Crystal; Symmetry; Method; Result
Bi3 Cl1 O4; P4/mmm; hybrid DFT (HSE06); theoretical direct band gap 2.542 eV
Ca2 Cu1 Pt3; R-3m; r²SCAN+SOC; formation enthalpy -0.86 eV per atom